Within B3LYP-D4/C-PCM with no outer waters, aqueous [Ce(C2H4O2)(OH)(H2O)7]³⁺ (capped square antiprismatic, singlet, ligand bound by 1 carboxyl O, protonated at carboxyl O; ligand, in any protonation state: acetate) is found to have a max. harmonic vib. freq. of 3828 cm^-1.
aqueous-phase [SbF(OH)$_{2}$(H$_{2}$O)] (seesaw, singlet) was studied in B3LYP-D4/C-PCM with no outer waters, where its max. harmonic vib. freq. equals 3826 cm^-1.
aqueous-phase [Ta(CH$_{3}$O$_{3}$S)(OH)$_{4}$(H$_{2}$O)] (distorted octahedral, singlet, ligand bound by 1 sulfuryl O; ligand, in any protonation state: methanesulfonate) was studied in B3LYP-D4/C-PCM with no outer waters, where its max. harmonic vib. freq. equals 3822 cm^-1.
Within B3LYP-D4/C-PCM with no outer waters, aqueous-phase C$_{6}$H$_{4}$O$_{2}$²⁻ (singlet; ligand, in any protonation state: catecholate) is found to have a max. harmonic vib. freq. of 3164 cm^-1.